Calculated properties

HSE06 hybrid DFT run on V_Si near the interface of SiO2 on a strain-relaxed Si0.5Ge0.5(001) substrate, 0.8 Å into the Si0.5Ge0.5 from interface 2, at a site bonded to 1 Ge + 2 O + 1 Si (remark: one site in one model; the defect moves or rebonds away from this site) finished: net spin moment (charge state -1) = 1 μB, shortest distance across the vacancy, O-Si (charge state -1) = 1.63 Å, largest Hirshfeld spin of one atom, on Si (charge state -1) = 0.28 μB
PBE0-D3(BJ)/SMD//B3LYP-D4 run on the aqueous cleavage of the Si-N bond of Si(NHSiH3)(NH2)2-NHSiH3 (a cluster model of silicon nitride) by H2F3⁻, 3 further explicit waters, etchant at 1 mol/L, associative path (remark: this method missed its lab check) finished: Gibbs energy of the third intermediate relative to the separated reactants (adduct, 25 °C) = -53.3 kJ/mol, Gibbs energy of the fourth intermediate relative to the separated reactants (adduct, 25 °C) = -29.5 kJ/mol, Gibbs energy of the fifth transition state relative to the separated reactants (H transfer, 25 °C) = -24.3 kJ/mol, Gibbs energy of the fifth intermediate relative to the separated reactants (adduct, 25 °C) = -28.1 kJ/mol, Gibbs energy of the sixth transition state relative to the separated reactants (Si-N breaks, 25 °C) = -18.8 kJ/mol, Gibbs energy of the product complex relative to the separated reactants (25 °C) = -70.1 kJ/mol
r2SCAN ΔSCF on r2SCAN+rVV10 geometries run on clean (0001) surface of α-quartz SiO2, reconstructed into siloxane bridges, Hf atom (in C9H24HfN3; bonded to 3 N, and to O of the surface) of the adsorbed product of the step Hf(NEtMe)4 → Hf(NEtMe)3* + NEtMe*, adsorbed at an areal density of 0.70/nm² (remark: not checked against measurements; the product may have lower forms; less sure for a transition metal in a compound) finished: core-level Hf 4f7/2 binding-energy shift (relative to Hf bonded to 4 N in gaseous Hf(NEtMe)4) = 0.53 eV, initial-state part of the Hf 4f7/2 shift (relative to Hf bonded to 4 N in gaseous Hf(NEtMe)4) = 0.94 eV, final-state (screening) part of the Hf 4f7/2 shift (relative to Hf bonded to 4 N in gaseous Hf(NEtMe)4) = -0.41 eV
PBEsol ΔSCF on r2SCAN+rVV10 geometries run on bare Rh(111), N atom (in C2H6N; bonded to 2 C, and to 2 Rh of the surface) of the adsorbed product of the step SiMe3(NMe2) → SiMe3* + NMe2*, coverage 1.01 per nm² (remark: not checked against measurements; the product may have lower forms) finished: core-level N 1s binding-energy shift (relative to N bonded to 2 C and Si in gaseous SiMe3(NMe2), after adding the adsorbate-free surface's work function) = 0.03 eV
r2SCAN+rVV10//rev-vdW-DF2 run on bond-breaking step CHNH2* → NH2* + CH* on the Al/Cu-terminated (101) slab of θ-CuAl2 (remark: not checked against measurements) finished: reaction energy (each species adsorbed separately) = -0.83 eV
TASK on r2SCAN geometries run on 4H-SiC (P63mc) with V on 6.25% of the Si sites (3.0×10²¹ cm⁻³), periodic array of neutral dopants, site beside 4 C (quasi-cubic), at the undoped r2SCAN lattice, no spin-orbit coupling (remark: not checked against measurements) finished: computed band gap of the undoped host = 2.955 eV
r2SCAN+rVV10 run on rutile-phase TiO2 containing 1 Zn in place of Ti and 2 F in place of O per 16 formula units, lowest-energy config. found, stress = 0, SG C2/m, ideal rutile axes a ≤ b (remark: this method missed its lab check; functionals disagree on whether it's polar; undoped rutile TiO2 comes out much too soft) finished: soft-mode frequency along a = 30 cm-1, soft-mode frequency along b = 30 cm-1, soft-mode frequency along c = 30 cm-1, soft-mode share of the ionic permittivity along a = 0.15, soft-mode share of the ionic permittivity along b = 0.15, soft-mode share of the ionic permittivity along c = 0.78
HSE06 on r2SCAN geometries run on gallium(III) arsenide (F-43m), Se substituting for As at the Ga core of the Lomer edge dislocation, Burgers vector 1/2⟨110⟩, line along ⟨110⟩, glide plane (001), core structure: 5/7 ring, one defect per 16.0 Å of line (remark: not checked against measurements; the crystal between the cell's cores is strongly sheared) finished: most stable charge state (at the core, Fermi level 47% of the way up the gap) = 1 e, most stable charge state (in the bulk, Fermi level 47% of the way up the gap) = 1 e